Calculated properties

bare Ge(100), with buckled dimers (p(2×2)), band of the rock of CH2 bonded to C and N (mixed with the rock of CH3 bonded to C; the lower in wavenumber of 2 such; 4 modes per cell) at the reacting site after the step Hf(NEtMe)4 → Hf(NEtMe)3* + NEtMe*, 1.3 nm² cell by rev-vdW-DF2 (remark: the product may have lower forms) -> intensity-weighted average harmonic wavenumber 768 cm-1
amorphous Si3N4 with areal densities of 4.3 × 10¹⁴ NH2/cm² and 4.3 × 10¹⁴ NH/cm², C atom (in a molecule with no bond to the surface; bonded to 3 H and Si; one of 6 alike) of intact adsorbed SiMe3(NHSiMe3), at a coverage of 0.86/nm² by r2SCAN ΔSCF on r2SCAN+rVV10 geometries (remark: not checked against measurements; one small patch, and a learned potential made the glass; the surface is metastable, as it has a lower form) -> core-level C 1s binding-energy shift (relative to C bonded to 3 H and Si in gaseous SiMe3(NHSiMe3)) -1.32 eV, initial-state part of the C 1s shift (relative to C bonded to 3 H and Si in gaseous SiMe3(NHSiMe3)) -0.55 eV, final-state (screening) part of the C 1s shift (relative to C bonded to 3 H and Si in gaseous SiMe3(NHSiMe3)) -0.77 eV
aluminum nitride [P63mc], substitutional Ni on the Al site at a pure-screw threading dislocation (b = c), pure screw, b = [0001] along its own line, minimum-energy core found, single defect in a cell 10.0 Å long along the line by r2SCAN (remark: this method missed its lab check in Si) -> defect–dislocation interaction energy, attraction counted as positive, Fermi energy 1.18 eV above the valence band edge 3.15 eV, defect–dislocation interaction energy, attraction counted as positive, Fermi energy 3.33 eV above the valence band edge 2.72 eV
CH2OH on Rh(111) at an initial Cp coverage of 1.9 nm⁻², supercell area of 1.57 nm² by rev-vdW-DF2 -> minimum bond length from adsorbed-species carbon to surface rhodium 2.06 angstrom, minimum bond length from adsorbed-species oxygen to surface rhodium 2.34 angstrom, C–H bond length in the adsorbate 1.10 angstrom, C–O bond length in the adsorbate 1.46 angstrom, O–H bond length in the adsorbate 0.98 angstrom
amorphous 1:3:6 indium-gallium-zinc oxide, O atom (bonded to 2 Ga and 2 Zn; 3.42 Å from the defect) at interstitial H (charge +1; as a hydroxyl; nearest metals Zn at 2.3 Å, Ga at 2.5 Å, Ga at 2.6 Å, Zn at 2.7 Å and Ga at 3.1 Å) by LAK on r2SCAN geometries (remark: such values missed their lab check; a learned potential made the glass) -> nuclear quadrupole coupling constant C_Q of ¹⁷O -2.18 MHz
ZrSi2 [Cmcm], C trapped at a vacancy of Zr, C next to 3 Si and 1 Zr, including the vacancy's formation, C taken from CH4 with release of H2, removed Zr referred to the pure element by r2SCAN (remark: not checked against measurements) -> heat of solution without zero-point correction 6.46 eV, E_sol (with ZPE) 5.91 eV
dissociation of adsorbed NH3 into adsorbed NH2 and H on Mo(321) with 2.4 preadsorbed Cp ligands per nm², supercell area of 1.67 nm² by harmonic transition-state theory on RPBE//rev-vdW-DF2 (remark: the layer rearranges into a lower form than its reference; the layer has a lower arrangement that the search missed) -> log10 of the backward rate constant in site⁻¹ s⁻¹ at 300 °C and unit coverages -5.4
a-MgSiO3, reaction Si-O + HCl → Si-Cl + H-O of one molecule with one Si-O bond, at one 1.62 Å bond picked for a low product, with the attacked Si bonded to 4 O, and the leaving O to 1 Si and 2 Mg at angles of 93° and 145° to the bond, in the product by r2SCAN+rVV10 (remark: a learned potential made the glass; other bonds change too; the molecule splits at another bond first) -> Bader charge on the attacked Si atom 3.17 e, QTAIM charge of the leaving O atom -1.47 e, Bader effective charge of the Cl atom originating from the molecule -0.79 e, Bader charge on the transferred H atom 0.64 e
Co(iPr-dad) adsorbed on Co/Si-terminated CoSi(100) precovered with 15.4 Si per nm², 1.56 nm² cell, iPr-dad: 1,4-diisopropyl-1,4-diazabutadiene by r2SCAN+rVV10//rev-vdW-DF2 (remark: the same calculation in rev-vdW-DF2 missed its lab check on clean surfaces; the surface itself rearranges; the layer rearranges into a higher form than its reference, and a lower one may exist; the layer is metastable; the slab's lower magnetic state isn't used) -> formation energy relative to Co(s), CH4(g), NH3(g) and H2(g) 6.28 eV
monolayer ZrS2 on a polar monolayer of CuBiP2S6, √3×√3 on 1×1 cells, rotated by 30°, the polar layer strained to fit, the polar layer's dipole away from ZrS2, which lies on its side without the Cu by HSE06 on r2SCAN+rVV10 geometries (remark: not checked against measurements) -> theoretical band gap 1.76 eV
tantalum nitride [P-62m], V_Ta–P complex, energetically preferred Ta site, 3 N in the coordination shell of P by r2SCAN (remark: rough, from a coarse k-mesh) -> defect relaxation volume -2.9 Å³
loss of one H atom from adsorbed CH3NCH to the Al/Ru-terminated RuAl(110) surface, leaving CH3NC* and H* by rev-vdW-DF2 (remark: not checked against measurements) -> reaction energy with each species adsorbed separately -0.06 eV
HfO2/SiO2 dielectric stack on the (001) surface of Si0.5Ge0.5 constrained in plane to the Si lattice constant, O atom (bonded to 2 Si at 1.61 to 1.70 Å with an angle of 161°; 1.7 Å from the defect's centre; at the Si0.5Ge0.5/SiO2 interface at the channel's lower face) at a Si dangling bond (backed by one Ge, one O and one Si) (charge -1; at the Si0.5Ge0.5/SiO2 interface at the channel's lower face) in a stack by HSE06 (remark: one small model of the interface; the alloy is an ordered stand-in) -> ground-state IAO charge of O -0.90 e
MoO2Cl2 adsorbed on Si(111), with one F on each top Si atom, coverage 0.87 per nm², intact by r2SCAN+rVV10 (remark: an idealized termination) -> closest nonbonded contact between adsorbate Mo and surface F 2.94 angstrom, maximum change in Mo–O bond length upon adsorption 0.031 angstrom, maximum change in Mo–Cl bond length upon adsorption -0.015 angstrom
amorphous 1:4:1 indium-gallium-zinc oxide, O atom (bonded to 1 In, 2 Ga and 1 Zn at 1.87 to 2.18 Å), non-defective cell, melt-quench realization 7 by HSE06 on r2SCAN geometries (remark: such values missed their lab check; a learned potential made the glass) -> nuclear quadrupole coupling constant C_Q of ¹⁷O -2.14 MHz
Sc3OsC4 [Immm] by r2SCAN (remark: not checked against measurements; the lattice has imaginary phonons at 295 K in one or more functionals) -> G/A (ballistic) across (001) 0.172 ×10¹⁵ S/m², G/A (ballistic) across (100) 0.302 ×10¹⁵ S/m², G/A (ballistic) across (010) 0.659 ×10¹⁵ S/m², G/A (ballistic) across (110) 0.464 ×10¹⁵ S/m², G/A (ballistic) across (101) 0.297 ×10¹⁵ S/m², G/A (ballistic) across (011) 0.624 ×10¹⁵ S/m²
silicon-rich hydrogenated amorphous silicon nitride (SiN:H) with 13% H (modelled as Si52N56H16), reaction Si-H + HBr → Si-Br + H2 of one molecule with one Si-H bond, lowest found in a search over such bonds by PBE0-D3(BJ) on r2SCAN+rVV10 geometries (remark: barely checked against measurements; the glass is a bond-switching model; probably about 0.2 eV too low, to judge by coupled cluster on molecules; the molecule may have easier ways to react) -> E_TS (vs. free gas + empty glass) -0.09 eV
luzonite-type Ga0.75Al0.25As, W substitutional on Al (W_Al), ordered alloy by r2SCAN -> Bader charge of the W atom in charge state +1 1.00 e, Bader charge of the W atom in charge state -1 0.74 e
first transition state for cleavage of the Ge–Si bond in the SiGe cluster model GeH(OH)2-SiH3 by NH2O⁻ in aqueous solution, 3 further explicit waters, etchant at 1 mol/L, associative path; at this point: Ge-O forms and H transfer by B3LYP-D4/C-PCM -> Ge–Si distance to the leaving group 2.387 angstrom, imaginary frequency magnitude 722 cm-1, length of the forming Ge–O bond 2.689 angstrom, angle θ between the incipient bond and the bond to the leaving group (LG) 72 °
rock-salt Al0.75Sc0.25N co-doped with 8.33 at.% Zn and 8.33 at.% Hf (cation basis), unstressed, disorder represented by a single Al28Sc12Hf4Zn4N48 quasirandom cell by LDA (remark: not checked against measurements) -> a 4.207 angstrom
magnesium oxide [Fm-3m], complex formed by a Ga substitutional on Mg and a Sc substitutional on Mg (Ga_Mg–Sc_Mg), global-minimum configuration found for each charge state by HSE06 (remark: not checked against measurements) -> V_rel (q = 0) 15.1 Å³, minimum dE_f/dε over defect orientations for biaxial tensile strain in the (001) plane, charge state 0 -215 meV/%, (dE_f/dε_∥)_max over orientations, (001) biaxial strain, tension positive, q = 0 -210 meV/%, rate of change of the formation energy with uniaxial-stress tensile strain along [110], q = 0, lowest value over orientations -145 meV/%, maximum ∂E_form/∂ε over orientations, uniaxial tension along [110] with lateral relaxation, charge state 0 -55 meV/%
Nb_Pt defect 4.0 Å beneath the Si-terminated (011) surface of PtSi, indexed with b < a < c by BEEF-vdW on rescaled rev-vdW-DF2 geometries (remark: the same calculation in rev-vdW-DF2 missed its lab check on pure metals) -> formation energy of substitutional Nb on the Pt site (referenced to the elemental solids) 0.74 eV
the reaction Cu(hfac)(cod)* → Cu(cod)* + hfac* on Al-terminated θ-CuAl2(001) precovered with 1.6 hfac per nm², 1.83 nm² cell, cod: 1,5-cyclooctadiene, hfac: hexafluoroacetylacetonate by RPBE//rev-vdW-DF2 (remark: the barrier may be far too high, as the path may not begin at the reactant's lowest pose; the surface itself rearranges; the layer rearranges into a higher form than its reference, and a lower one may exist) -> transition-state energy relative to the gas-phase reactant 1.20 eV
bixbyite In2O3 [Ia-3], Li on In's site, charge 0, C2 symmetry, atom: the defect's O, with 1 O, 1 Li and 2 In as neighbours by r2SCAN -> Einstein frequency along the stiffest axis (all other atoms fixed) 591 cm-1, single-atom vibrational frequency along the axis of intermediate stiffness with all other atoms frozen 325 cm-1, lowest vibrational wavenumber from the single-atom partial Hessian (all other atoms frozen) 302 cm-1
amorphous In-Ga-Zn oxide (In:Ga:Zn = 3:1:1), O atom (bonded to 3 In and 1 Zn; 2.37 Å from the defect) at an O vacancy with one H 3.4 Å away (charge -1; as H on metal; the missing O was bonded to 2 In, 1 Ga and 1 Zn; the metals nearest to the vacant site are In at 1.9 Å, In at 1.9 Å, In at 2.5 Å, Zn at 2.5 Å and Ga at 3.3 Å) by LAK on r2SCAN geometries (remark: such values missed their lab check; a learned potential made the glass; metals trap two of the electrons, and in HSE06 such forms are almost never as stable as charge +1) -> nuclear quadrupole coupling constant C_Q of ¹⁷O 2.42 MHz
a-InGaZnO4, one Ar atom by transition-state theory on r2SCAN on r2SCAN+rVV10 geometries (remark: not checked against measurements; a learned potential made the glass; uncertain by an order of magnitude or more; a real film may be far more permeable; in some cells the gas only turns or shifts at the saddle, or the barrier is only a lower bound for its path, or a lower path may be missing, or the top is approximate, as no saddle converged, or one of the path's saddles is unconfirmed, so the barrier may be too low) -> 5-cell median of log₁₀ permeability at 25 °C in the dilute limit, with permeability in mol·m/(m²·s·Pa) -89.8, 5-cell median of log₁₀ permeability at 200 °C in the dilute limit, with permeability in mol·m/(m²·s·Pa) -61.9, 5-cell median of log₁₀ permeability at 400 °C in the dilute limit, with permeability in mol·m/(m²·s·Pa) -47.8
arsenic on the gallium site near the Al2O3/arsenic-terminated In0.5Ga0.5As(001) interface, interface 2 (lower, As-terminated In0.5Ga0.5As (001) vs Al2O3), 5.4 Å into In0.5Ga0.5As, site with 4 As bonds by HSE06 (remark: one site in one model; this method missed its lab check) -> defect transition level (+2/+1) above E_V of In0.5Ga0.5As 0.06 eV, trap depth below the In0.5Ga0.5As conduction band edge, +2/+1 transition 0.46 eV, (+2/+1) charge transition level above the a-Al2O3 VBM 3.64 eV, (+2/+1) charge transition level below the CBM of amorphous Al2O3 1.79 eV, defect transition level (+1/0) above E_V of In0.5Ga0.5As 0.30 eV, trap depth below the In0.5Ga0.5As conduction band edge, +1/0 transition 0.22 eV
single silicon vacancy near the boundary between SiO2 and (001) Si0.75Ge0.25 epitaxially strained to Si, in the Si0.75Ge0.25, 0.9 Å away from interface 1 by HSE06 (remark: one site in one model; the defect moves or rebonds away from this site; includes a wider rearrangement of the stack; this method missed its lab check) -> defect transition level (0/-1) above E_V of Si0.75Ge0.25 0.65 eV
intermediate of water-mediated Al-As bond cleavage in Al(OH)2(H2O)-AsH2 (AlAs cluster model) in aqueous solution, 3 further explicit waters, in pure water, hydrolysis; at this point: with the bond broken and no new group other than water on the metal by ωB97M-V/SMD//B3LYP-D4 -> IAO-derived charge of the aluminum center 1.52 e, q_IAO(leaving As) -0.59 e
HCOOH* → CHOH* + O* on Ru(0001) at a precoverage of 1.3 COD per nm², 1.59 nm² cell, cod: 1,5-cyclooctadiene by optB88-vdW//rev-vdW-DF2 (remark: the same calculation in rev-vdW-DF2 missed its lab check on clean surfaces' barriers; the clean surface's cell may differ in width) -> difference in gas-referenced transition-state energy between the covered and clean surfaces (covered − clean) 0.17 eV
low-cristobalite SiO2(101) with 4.9 single silanol groups per square nanometre, reaction O-Fe(iPr-amd)* + H2O + H2O → O-Fe(OH)* + HiPr-amd + H2O (co-reactant's ligand exchange; following O-H* + Fe(iPr-amd)2 → O-Fe(iPr-amd)* + HiPr-amd; the grafted Fe is bonded to one O and one OH of the surface; iPr-amd = N,N'-diisopropylacetamidinato), 1.63 nm² supercell by r2SCAN+rVV10 -> d(H–O) at the TS (bond formed) 1.28 angstrom, d(H–N) at the TS (bond formed) 1.24 angstrom, d(Fe–O) at the TS (bond formed) 1.99 angstrom, TS bond length of the shorter of the two O–H bonds that are cleaved 1.15 angstrom, transition-state interatomic distance of the O–H bond broken in the reaction, larger of two values 1.26 angstrom, TS bond length of the shorter of the two Fe–N bonds that are cleaved 2.05 angstrom
ionization equilibrium [Sc(C6H4O2)(H2O)4]⁺ ⇌ H⁺ + [Sc(C6H4O2)(OH)(H2O)3] in aqueous media, ligand, in any protonation state: catecholate by ωB97M-V/SMD//B3LYP-D4 with 12 explicit outer waters (remark: this method missed its lab check; the method's mean absolute error on like measurements is 1.6 log units) -> pK_a at 25 °C 7.1, standard free energy of reaction (ΔG°_r, 25 °C) 40.5 kJ mol⁻¹